Ti4Pt4GeSi3 (space group I-42m); PET-OMAD-S (machine-learned potential); elastic tensor component C44 84.64 GPa; Poisson's ratio (Voigt–Reuss–Hill average) 0.327; isotropic aggregate V_P 5.268 km s⁻¹; transverse sound velocity v_t of the polycrystalline aggregate 2.670 km s⁻¹; Debye temperature (elastic) 348.1 K